Simulation summary

With TASK, we obtain for half-Heusler CuMgBi (#216) (P = 3 GPa) an electronic density of states near the Fermi level (within about 0.2 eV) of 0.071 states/eV per atom.

Calculations on Mn₂CoGe (#216) (under biaxial strain of -3% in the (001) plane) with DFT-r2SCAN (remark: doubtful: two programs disagree under PBEsol) yield an electronic density of states near the Fermi level (within about 0.2 eV) of 0.489 states/eV per atom, a DOS spin polarization near EF of -22.24 %, a strain energy Es of 0.222 meV atom⁻¹ and an average in-plane stress (σxx + σyy)/2 (tensile > 0) of -0.060 GPa.

Calculations on BaCu₂BP (#107) (constrained to the BaIr₂BP lattice) with DFT-r2SCAN yield an electronic density of states near the Fermi level (within about 0.2 eV) of 0.441 states/eV per atom, a direction-averaged ωp of 4.048 eV, a bare in-plane plasma frequency ωp,ab of 4.655 eV, a ħω_p,c of 2.413 eV, a ⟨ρλ⟩ (orientational average) of 16.33 10⁻¹⁶ Ω m² and an in-plane ρλ product of 12.69 10⁻¹⁶ Ω m².

With vdW-DF3-opt2, we obtain for Sc₂CuAl (#38) an electronic density of states near the Fermi level (within about 0.2 eV) of 0.904 states/eV per atom and an average Fermi velocity of 2.671 10⁵ m/s.

With DFT-HSE06, we obtain for Zr₄C₅ (#87) an electronic density of states near the Fermi level (within about 0.2 eV) of 0.341 states/eV per atom.

Calculations on La₂Ir₂Ni (#71) with DFT-PBEsol yield an electronic density of states near the Fermi level (within about 0.2 eV) of 0.511 states/eV per atom, an arithmetic mean of the Voigt and Reuss shear moduli of 26.59 GPa, an isotropic Young's modulus in the Voigt–Reuss–Hill (VRH) scheme of 74.47 GPa, a Poisson's ratio (Voigt–Reuss–Hill average) of 0.400, a longitudinal sound velocity vl (polycrystalline) of 3.687 km s⁻¹ and an aggregate shear-wave velocity VS of 1.503 km s⁻¹.

Calculations on TaPt₃ (#123) with DFT-HSE06 yield an electronic density of states near the Fermi level (within about 0.2 eV) of 0.574 states/eV per atom, an average Fermi velocity of 6.884 10⁵ m/s, an arithmetic mean of the Voigt and Reuss shear moduli of 94.50 GPa, an isotropic Young's modulus in the Voigt–Reuss–Hill (VRH) scheme of 252.3 GPa, a c11 of 403.2 GPa and a c12 of 168.8 GPa.

With DFT (LDA), we obtain for In₄N₃Sb (#6) an electronic density of states near the Fermi level (within about 0.2 eV) of 0.169 states/eV per atom.

With PBEsol+SOC, we obtain for Y3RuZn2 (P4/mmm) an electronic density of states near the Fermi level (within about 0.2 eV) of 0.806 states/eV per atom.

Calculations on Ni₄Au (#12) (constrained to the Pt₄Au lattice) with PBEsol+SOC yield an electronic density of states near the Fermi level (within about 0.2 eV) of 1.954 states/eV per atom, a largest local spin magnetic moment μ_spin of 0.735 μ_B and a largest absolute orbital contribution to an atom's magnetic moment of 0.101 μ_B.

Calculations on Mg₆PdIn₂ (#189) with MS1 yield an electronic density of states near the Fermi level (within about 0.2 eV) of 0.335 states/eV per atom.

With DFT-r2SCAN, we obtain for Cd₃N₂ (#164) an electronic density of states near the Fermi level (within about 0.2 eV) of 0.087 states/eV per atom.

With SG4, we obtain for rock-salt ZrC (#225) (+2% axial strain along [111] at fixed cross-section) an electronic density of states near the Fermi level (within about 0.2 eV) of 0.155 states/eV per atom, an average Fermi velocity of 5.354 10⁵ m/s, a strain energy Es of 6.808 meV atom⁻¹ and a tension-positive uniaxial stress of 8.700 GPa.

Calculations on L12 TiPt₃ (#221) with DFT (LDA) (remark: doubtful) yield an electronic density of states near the Fermi level (within about 0.2 eV) of 0.516 states/eV per atom.

Calculations on HfTiZn4 (Pmmm) with HSE03 yield an electronic density of states near the Fermi level (within about 0.2 eV) of 0.563 states/eV per atom.

Calculations on Ba₂Au₂Sn (#71) (under biaxial strain of +3% in the (100) plane) with DFT-r2SCAN yield an electronic density of states near the Fermi level (within about 0.2 eV) of 0.330 states/eV per atom and an average in-plane stress (σxx + σyy)/2 (tensile > 0) of 1.740 GPa.

With DFT-HSE06, we obtain for Ti4Al (I4/m) an electronic density of states near the Fermi level (within about 0.2 eV) of 0.872 states/eV per atom.

With mBEEF, we obtain for Sn₄SiGe₃ (#25) (+6.75% [001]/[100] shear strain) an electronic density of states near the Fermi level (within about 0.2 eV) of 0.086 states/eV per atom.

Calculations on Cu₇Al (#225) with optB88-vdW yield an electronic density of states near the Fermi level (within about 0.2 eV) of 0.256 states/eV per atom.

Calculations on HfSn₂ (#139) with r²SCAN+rVV10+SOC yield an electronic density of states near the Fermi level (within about 0.2 eV) of 0.806 states/eV per atom and an average Fermi velocity of 5.306 10⁵ m/s.

With rVV10, we obtain for TiSn₂Se₆ (#12) an electronic density of states near the Fermi level (within about 0.2 eV) of 0.366 states/eV per atom.

Calculations on Cu₄SSeTe₂ (#156) (under biaxial strain of +2% in the (10-10) plane) with DFT-PBEsol yield an electronic density of states near the Fermi level (within about 0.2 eV) of 0.698 states/eV per atom, a strain energy Es of 3.124 meV atom⁻¹ and an average in-plane stress (σxx + σyy)/2 (tensile > 0) of 1.123 GPa.

Calculations on Nb₂GaC MAX phase (#194) (under biaxial strain of +1.2% in the (11-20) plane) with DFT-r2SCAN yield an electronic density of states near the Fermi level (within about 0.2 eV) of 0.424 states/eV per atom, a strain energy Es of 4.465 meV atom⁻¹ and an average in-plane stress (σxx + σyy)/2 (tensile > 0) of 4.155 GPa.

Calculations on NbPd2Zn3 (P4mm) with LDA (VWN) yield an electronic density of states near the Fermi level (within about 0.2 eV) of 0.499 states/eV per atom.

With r²SCAN+rVV10, we obtain for LaNiAgGa (#160) (constrained to the LaNiCuGa lattice) an electronic density of states near the Fermi level (within about 0.2 eV) of 0.660 states/eV per atom and an average Fermi velocity of 4.018 10⁵ m/s.

Calculations on TaW₃ (#71) with OFR2 yield an electronic density of states near the Fermi level (within about 0.2 eV) of 0.368 states/eV per atom and an average Fermi velocity of 7.749 10⁵ m/s.

Calculations on CoNi₇ (#225) (constrained to the CoIr₇ lattice) with DFT-PBEsol yield an electronic density of states near the Fermi level (within about 0.2 eV) of 2.039 states/eV per atom, a DOS spin polarization near EF of -83.90 % and a largest local spin magnetic moment μ_spin of 2.010 μ_B.

Calculations on BaPt₃Ni₂ (#191) with rev-vdW-DF2 yield an electronic density of states near the Fermi level (within about 0.2 eV) of 0.905 states/eV per atom.

Calculations on ZrPd₂P₂ (#164) with DFT-HSE06 yield an electronic density of states near the Fermi level (within about 0.2 eV) of 0.538 states/eV per atom.

Calculations on Ta3V (P2/m) with revTPSS yield an electronic density of states near the Fermi level (within about 0.2 eV) of 1.498 states/eV per atom and an average Fermi velocity of 3.611 10⁵ m/s.

Calculations on L1₂-ordered Pt₃Ag (+1% strain applied along the [110] axis) with optB86b-vdW (remark: doubtful) yield an electronic density of states near the Fermi level (within about 0.2 eV) of 0.948 states/eV per atom.

Calculations on RhPt₃ (#123) with HSEsol yield an electronic density of states near the Fermi level (within about 0.2 eV) of 1.162 states/eV per atom and an average Fermi velocity of 4.375 10⁵ m/s.